Computed values

According to DFT (r2SCAN), interstitial O near the interface of SiO2 on the polar faces of 4H-SiC (4.9 Å into the 4H-SiC from interface 2, the C face, (000-1), of 4H-SiC against SiO2, bonded to 1 C + 2 Si at charge +2, bonded to 3 Si at charge -2) (remark: one site in one model; a metastable level in HSE06; the same calculation in HSE06 missed its lab check) has a transition level above valence band of 4H-SiC (-1/-2) of 1.77 eV.